Calculated properties

- monoclinic Cs2PNO6 (space group Pm, No. 6), (100) in-plane biaxial strain of +1%: DFT-PBEsol calculated electronic band gap 3.01 eV